Simulation summary

We ran r2SCAN+rVV10 on a parallel bilayer of GaS with its upper layer shifted 1/6 of the cell's long diagonal from AbbA AbbA stacking (under a vertical pressure of 1 GPa, sites lettered from the bottom, anions in capitals, AbbA BccB is at 1/3) (remark: not checked against measurements) and found that its relative enthalpy (energy) w.r.t. the AbbA BccB stacking configuration is 63.22 meV per unit cell, its interlayer gap Δz between the interfacial atomic planes is 3.361 Å and its electrostatic potential difference (vacuum above minus vacuum below) is -1.7 mV.